According to r2SCAN, Li3NbO4 [P2/c] (remark: the crystal is unstable) has a ΔE for Li₂O(s) release of 1.05 eV per formula unit.